Simulation summary

Formula  Space group  Method  Shear modulus [GPa]  Young's modulus [GPa]
BeGaBO4  R-3  r2SCAN  82  212
Y2MoO6  P2/c, no. 13  r2SCAN+U  72.6  189
HgAl2SiSb4  I-4, no. 82  r2SCAN  29  75
Sc4Co2Cd2In3  P2/m  r2SCAN  37  94
LuCuO3  Pnma, no. 62  r2SCAN+U+rVV10  91  237
Be5P4F10  P-4m2  r2SCAN+rVV10  21  57
AgHg2GaS4  I-42m, no. 121  r2SCAN+rVV10  15  42
Ti2Ge  I4/mmm  PBEsol  60  157